Relaxed structures from a DFT study of 4H-SiC (P63mc) with In on 0.781% of the Si sites (3.8×10²⁰ cm⁻³); periodic array of neutral dopants, site beside 4 C (hexagonal), at the undoped r2SCAN lattice

They can include metastable forms, forms that only their symmetry keeps from distorting, and reference structures, such as a clean host or a free molecule. Many lattices were held, and may come from another functional.

A doped cell (128 C, 1 In and 127 Si atoms, net moment 0.4 μB), relaxed in r2SCAN on the undoped crystal's lattice:
256
Lattice="12.3113 0 0 -6.1556 10.6619 0 0 0 20.1545" pbc="T T T"
Si 0.002 0.001 0.005
Si 3.08 0 0.005
Si 6.153 0 0.005
Si 9.232 0.001 0.005
Si -1.539 2.667 0.003
Si 1.54 2.667 0.005
Si 4.617 2.665 0.001
Si 7.693 2.667 0.005
Si -3.078 5.331 -0.001
Si 0 5.331 -0.001
Si 3.077 5.329 0.005
Si 6.157 5.329 0.005
Si -4.616 7.996 0.003
Si -1.539 7.996 -0.001
Si 1.538 7.996 0.003
Si 4.617 7.994 0.005
C 0.001 0 1.891
C 3.079 -0.001 1.891
C 6.154 -0.001 1.891
C 9.233 0 1.891
C -1.539 2.667 1.89
C 1.539 2.667 1.891
C 4.617 2.665 1.888
C 7.695 2.667 1.891
C -3.077 5.331 1.887
C -0.001 5.331 1.887
C 3.076 5.33 1.891
C 6.157 5.33 1.891
C -4.615 7.996 1.89
C -1.539 7.995 1.887
C 1.538 7.996 1.89
C 4.617 7.996 1.891
Si 0 1.777 2.519
Si 3.078 1.777 2.518
Si 6.156 1.777 2.518
Si 9.234 1.777 2.519
Si -1.539 4.443 2.519
Si 1.537 4.443 2.519
Si 4.617 4.442 2.518
Si 7.696 4.443 2.519
Si -3.077 7.108 2.519
Si -0.001 7.108 2.519
Si 3.077 7.108 2.519
Si 6.156 7.108 2.519
Si -4.617 9.773 2.519
Si -1.539 9.771 2.519
Si 1.539 9.773 2.519
Si 4.617 9.773 2.519
C -0.001 1.777 4.412
C 3.078 1.777 4.411
C 6.156 1.777 4.411
C 9.234 1.777 4.412
C -1.539 4.443 4.413
C 1.537 4.444 4.41
C 4.617 4.443 4.411
C 7.697 4.444 4.41
C -3.077 7.108 4.413
C -0.001 7.108 4.413
C 3.077 7.108 4.412
C 6.156 7.108 4.412
C -4.617 9.773 4.412
C -1.539 9.771 4.41
C 1.539 9.773 4.412
C 4.617 9.773 4.412
Si 0 0 5.035
Si 9.234 0 5.035
Si -1.539 2.666 5.036
Si 1.538 2.668 5.031
Si 4.617 2.665 5.033
Si 7.695 2.668 5.031
Si -3.077 5.331 5.037
Si -0.001 5.331 5.037
Si 3.076 5.331 5.031
Si 6.158 5.331 5.031
Si -4.616 7.996 5.036
Si -1.539 7.996 5.037
Si 1.538 7.996 5.036
Si 4.617 7.997 5.035
Si -3.076 10.66 5.031
Si -0.001 10.66 5.031
C 0.001 0.001 6.922
C 9.232 0.001 6.922
C -1.539 2.666 6.924
C 1.539 2.67 6.915
C 4.617 2.665 6.919
C 7.695 2.67 6.915
C -3.077 5.331 6.925
C 0 5.331 6.925
C 3.074 5.329 6.915
C 6.16 5.329 6.915
C -4.616 7.996 6.924
C -1.539 7.996 6.925
C 1.538 7.996 6.924
C 4.617 7.995 6.922
C -3.074 10.659 6.915
C -0.004 10.659 6.915
Si 1.548 0.894 7.538
Si 4.617 0.889 7.549
Si 7.685 0.894 7.538
Si 3.078 3.554 7.549
Si 6.155 3.554 7.549
Si 4.617 6.209 7.538
Si 10.772 0.89 7.555
Si 0 3.554 7.555
Si 9.233 3.554 7.555
Si -1.539 6.219 7.557
Si 1.539 6.219 7.555
Si 7.695 6.219 7.555
Si -3.078 8.885 7.555
Si 0 8.885 7.555
Si 3.077 8.884 7.555
Si 6.157 8.884 7.555
C 1.56 0.901 9.416
C 4.617 0.89 9.443
C 7.673 0.901 9.416
C 10.772 0.889 9.448
C 3.079 3.553 9.443
C 6.154 3.553 9.443
C 4.617 6.195 9.416
C 3.077 8.885 9.448
C 6.156 8.885 9.448
C 0.001 3.554 9.451
C 9.233 3.554 9.451
C -1.539 6.219 9.453
C 1.539 6.219 9.451
C 7.694 6.219 9.451
C -3.078 8.886 9.451
C 0 8.886 9.451
Si 0.027 0.016 10.049
Si 9.207 0.016 10.049
Si 4.617 7.965 10.049
Si 3.081 0.003 10.07
Si 6.152 0.003 10.07
Si 1.543 2.667 10.07
Si 4.617 2.665 10.072
Si 7.691 2.667 10.07
Si 10.772 2.663 10.077
Si -3.079 5.331 10.077
Si 0.001 5.331 10.077
Si 3.078 5.327 10.07
Si 6.155 5.327 10.07
Si -1.539 7.997 10.077
Si 1.541 7.998 10.077
Si 7.692 7.998 10.077
C 0.193 0.111 11.878
C 9.041 0.111 11.878
C 4.617 7.774 11.878
C 3.105 0.004 11.96
C 6.128 0.004 11.96
C -1.539 2.664 11.967
C 1.557 2.687 11.96
C 4.617 2.665 11.961
C 7.677 2.687 11.96
C -3.077 5.331 11.966
C -0.001 5.331 11.966
C 3.068 5.305 11.96
C 6.166 5.305 11.96
C -4.618 7.997 11.967
C -1.539 7.996 11.966
C 1.54 7.997 11.967
Si 0.025 1.797 12.595
Si 3.081 1.779 12.597
Si 6.152 1.779 12.597
Si 9.209 1.797 12.595
Si -1.539 4.442 12.599
Si 1.537 4.444 12.6
Si 4.617 4.438 12.597
Si 7.697 4.444 12.6
Si -3.078 7.108 12.599
Si 0 7.108 12.599
Si 3.073 7.076 12.595
Si 6.161 7.076 12.595
Si -4.587 9.785 12.595
Si -1.539 9.771 12.6
Si 1.509 9.785 12.595
In 4.617 9.773 12.614
C 0.002 1.773 14.494
C 3.079 1.777 14.493
C 6.155 1.777 14.493
C 9.231 1.773 14.494
C -1.539 4.442 14.493
C 1.539 4.442 14.495
C 4.617 4.442 14.493
C 7.694 4.442 14.495
C -3.078 7.108 14.493
C 0 7.108 14.493
C 3.082 7.108 14.494
C 6.151 7.108 14.494
C -4.619 9.777 14.494
C -1.539 9.773 14.495
C 1.541 9.777 14.494
C 4.617 9.773 14.727
Si 3.076 0.001 15.12
Si 6.157 0.001 15.12
Si 1.539 2.664 15.12
Si 4.617 2.665 15.119
Si 7.695 2.664 15.12
Si 10.772 2.662 15.116
Si -3.078 5.331 15.118
Si 0 5.331 15.118
Si 3.079 5.332 15.12
Si 6.154 5.332 15.12
Si -1.539 7.996 15.118
Si 1.542 7.998 15.116
Si 7.691 7.998 15.116
Si 0.005 0.003 15.168
Si 9.228 0.003 15.168
Si 4.617 7.99 15.168
C 0.018 0.01 17.047
C 3.079 0.002 17.01
C 6.155 0.002 17.01
C 9.215 0.01 17.047
C -1.539 2.664 17.007
C 1.541 2.666 17.01
C 4.617 2.665 17.008
C 7.693 2.666 17.01
C -3.078 5.331 17.006
C 0 5.331 17.006
C 3.079 5.329 17.01
C 6.155 5.329 17.01
C -4.618 7.997 17.007
C -1.539 7.997 17.006
C 1.54 7.997 17.007
C 4.617 7.975 17.047
Si 4.617 0.888 17.639
Si 0 3.553 17.637
Si 3.077 3.554 17.639
Si 6.156 3.554 17.639
Si 9.234 3.553 17.637
Si -1.539 6.219 17.636
Si 1.539 6.22 17.637
Si 7.694 6.22 17.637
Si -3.078 8.885 17.637
Si 0.001 8.885 17.637
Si 1.547 0.893 17.657
Si 7.686 0.893 17.657
Si 10.772 0.89 17.651
Si 4.617 6.21 17.657
Si 3.077 8.884 17.651
Si 6.157 8.884 17.651
C 1.545 0.892 19.545
C 4.617 0.889 19.533
C 7.688 0.892 19.545
C 10.772 0.89 19.542
C 0 3.554 19.532
C 3.078 3.554 19.533
C 6.155 3.554 19.533
C 9.233 3.554 19.532
C -1.539 6.219 19.53
C 1.539 6.219 19.532
C 4.617 6.212 19.545
C 7.694 6.219 19.532
C -3.078 8.885 19.532
C 0 8.885 19.532
C 3.076 8.884 19.542
C 6.157 8.884 19.542

A doped cell (128 C, 1 In and 127 Si atoms, net moment 0.3 μB), relaxed in r2SCAN on the undoped crystal's lattice:
256
Lattice="12.3113 0 0 -6.1556 10.6619 0 0 0 20.1545" pbc="T T T"
In 0 0 0.024
Si 4.618 2.666 0
Si 7.693 2.666 0
Si -3.073 5.334 0.005
Si 0 5.331 -0.001
Si 3.073 5.334 0.005
Si 6.156 5.329 0
Si -1.539 7.996 -0.001
Si 1.539 7.996 -0.001
Si 0 10.656 0.005
C 3.075 -0.001 1.892
C 9.236 -0.001 1.892
C -1.537 2.664 1.892
C 1.537 2.664 1.892
C 4.616 2.665 1.889
C 7.696 2.665 1.889
C -3.076 5.332 1.891
C 0 5.33 1.889
C 3.076 5.332 1.891
C 6.156 5.332 1.889
C -4.617 7.999 1.892
C -1.54 7.997 1.889
C 1.54 7.997 1.889
C 4.617 7.999 1.892
C 0 10.66 1.891
C 0 0 2.135
Si 3.076 1.776 2.525
Si 6.156 1.777 2.52
Si 9.235 1.776 2.525
Si -1.539 4.441 2.524
Si 1.539 4.441 2.524
Si 4.617 4.443 2.52
Si 7.695 4.443 2.52
Si -3.079 7.109 2.524
Si 0 7.108 2.52
Si 3.079 7.109 2.524
Si 6.156 7.11 2.525
Si -1.54 9.774 2.524
Si 1.54 9.774 2.524
Si 0 1.785 2.572
Si -4.61 9.769 2.572
Si 4.61 9.769 2.572
C 3.076 1.776 4.422
C 6.156 1.777 4.415
C 9.235 1.776 4.422
C -1.54 4.444 4.418
C 1.54 4.444 4.418
C 4.617 4.442 4.415
C 7.694 4.442 4.415
C -3.077 7.106 4.418
C 0 7.108 4.414
C 3.077 7.106 4.418
C 6.156 7.11 4.422
C -1.537 9.773 4.418
C 1.537 9.773 4.418
C 0 1.8 4.458
C -4.597 9.762 4.458
C 4.597 9.762 4.458
Si 0 0 5.044
Si 6.156 0 5.041
Si 4.616 2.665 5.041
Si 7.695 2.665 5.041
Si -3.078 5.331 5.041
Si 0 5.331 5.041
Si 3.078 5.331 5.041
Si 6.156 5.332 5.041
Si -1.538 7.996 5.041
Si 1.538 7.996 5.041
Si -1.541 2.672 5.056
Si 1.541 2.672 5.056
Si -4.612 7.991 5.056
Si 4.612 7.991 5.056
Si -3.071 10.661 5.056
Si 3.071 10.661 5.056
C 0 0 6.936
C 3.082 0.002 6.939
C 6.156 0.001 6.93
C 9.229 0.002 6.939
C 1.543 2.668 6.939
C 4.618 2.666 6.93
C 7.694 2.666 6.93
C 10.768 2.668 6.939
C 0 5.331 6.928
C 3.079 5.33 6.93
C 6.156 5.33 6.93
C 9.232 5.33 6.93
C -1.539 7.996 6.928
C 1.539 7.996 6.928
C 4.616 7.991 6.939
C 7.695 7.991 6.939
Si 1.54 0.889 7.564
Si 4.618 0.89 7.563
Si 7.693 0.89 7.563
Si 10.772 0.889 7.564
Si 0 3.555 7.563
Si 3.08 3.555 7.563
Si 6.156 3.554 7.559
Si 9.231 3.555 7.563
Si -1.539 6.219 7.558
Si 1.539 6.219 7.558
Si 4.617 6.217 7.563
Si 7.694 6.217 7.563
Si -3.077 8.884 7.563
Si 0 8.886 7.558
Si 3.077 8.884 7.563
Si 6.156 8.884 7.564
C 1.539 0.889 9.456
C 4.618 0.89 9.456
C 7.693 0.89 9.456
C 10.772 0.889 9.456
C 0 3.555 9.455
C 3.08 3.554 9.456
C 6.156 3.554 9.453
C 9.232 3.554 9.456
C -1.54 6.219 9.452
C 1.54 6.219 9.452
C 4.617 6.218 9.456
C 7.694 6.218 9.456
C -3.077 8.885 9.455
C 0 8.886 9.452
C 3.077 8.885 9.455
C 6.156 8.885 9.456
Si 0 0 10.077
Si 3.078 0 10.077
Si 6.156 0.001 10.077
Si 9.233 0 10.077
Si -1.539 2.666 10.077
Si 1.539 2.666 10.077
Si 4.618 2.666 10.078
Si 7.693 2.666 10.078
Si -3.079 5.33 10.077
Si 0 5.332 10.074
Si 3.079 5.33 10.077
Si 6.156 5.33 10.078
Si -4.617 7.996 10.077
Si -1.538 7.996 10.074
Si 1.538 7.996 10.074
Si 4.617 7.996 10.077
C 0 0 11.963
C 3.078 0 11.964
C 6.156 0.001 11.963
C 9.233 0 11.964
C -1.539 2.666 11.964
C 1.539 2.666 11.964
C 4.618 2.666 11.965
C 7.694 2.666 11.965
C -3.078 5.331 11.963
C 0 5.332 11.961
C 3.078 5.331 11.963
C 6.156 5.33 11.965
C -4.616 7.996 11.964
C -1.538 7.996 11.961
C 1.538 7.996 11.961
C 4.616 7.996 11.964
Si 0 1.776 12.594
Si 3.079 1.778 12.593
Si 6.156 1.777 12.596
Si 9.232 1.778 12.593
Si -1.538 4.444 12.591
Si 1.538 4.444 12.591
Si 4.617 4.442 12.596
Si 7.695 4.442 12.596
Si -3.076 7.107 12.591
Si 0 7.108 12.592
Si 3.076 7.107 12.591
Si 6.156 7.107 12.593
Si -4.618 9.774 12.594
Si -1.537 9.772 12.591
Si 1.538 9.772 12.591
Si 4.618 9.774 12.594
C 0 1.777 14.487
C 3.079 1.778 14.485
C 6.156 1.777 14.49
C 9.232 1.778 14.485
C -1.538 4.447 14.481
C 1.538 4.447 14.481
C 4.616 4.443 14.49
C 7.695 4.443 14.49
C -3.074 7.107 14.481
C 0 7.108 14.486
C 3.074 7.107 14.481
C 6.156 7.107 14.485
C -4.617 9.773 14.487
C -1.536 9.77 14.481
C 1.536 9.77 14.481
C 4.617 9.773 14.487
Si 0 0 15.119
Si -1.539 2.672 15.101
Si 1.539 2.672 15.101
Si 4.616 2.665 15.113
Si 7.695 2.665 15.113
Si -3.076 5.332 15.109
Si 0 5.333 15.11
Si 3.076 5.332 15.109
Si 6.156 5.332 15.113
Si -4.611 7.993 15.101
Si -1.538 7.996 15.11
Si 1.538 7.996 15.11
Si 4.611 7.993 15.101
Si -3.073 10.659 15.101
Si 0 10.66 15.109
Si 3.073 10.659 15.101
C 0 0 17.019
C -1.54 2.68 16.979
C 1.54 2.68 16.979
C 4.616 2.665 17.003
C 7.695 2.665 17.003
C -3.075 5.332 16.997
C 0 5.333 16.999
C 3.075 5.332 16.997
C 6.156 5.331 17.003
C -4.605 7.988 16.979
C -1.537 7.995 16.999
C 1.537 7.995 16.999
C 4.605 7.988 16.979
C -3.065 10.655 16.979
C 0 10.659 16.997
C 3.065 10.655 16.979
Si 1.572 0.908 17.61
Si 4.621 0.887 17.631
Si 7.69 0.887 17.631
Si 10.739 0.908 17.61
Si 0 3.554 17.625
Si 3.078 3.558 17.631
Si 6.156 3.554 17.634
Si 9.233 3.558 17.631
Si -1.538 6.22 17.632
Si 1.538 6.22 17.632
Si 4.613 6.217 17.631
Si 7.698 6.217 17.631
Si 6.156 8.846 17.61
Si -3.078 8.885 17.625
Si 0 8.884 17.632
Si 3.078 8.885 17.625
C 1.734 1.001 19.443
C 10.577 1.001 19.443
C 6.156 8.66 19.443
C 4.645 0.889 19.527
C 7.666 0.889 19.527
C 0 3.553 19.523
C 3.092 3.578 19.527
C 6.156 3.554 19.528
C 9.219 3.578 19.527
C -1.537 6.22 19.528
C 1.537 6.22 19.528
C 4.603 6.195 19.527
C 7.708 6.195 19.527
C -3.078 8.885 19.523
C 0 8.883 19.528
C 3.078 8.885 19.523
Si 3.108 0.006 20.152
Si 9.203 0.006 20.152
Si 1.56 2.689 20.152
Si 10.752 2.689 20.152
Si 4.607 7.967 20.152
Si 7.704 7.967 20.152
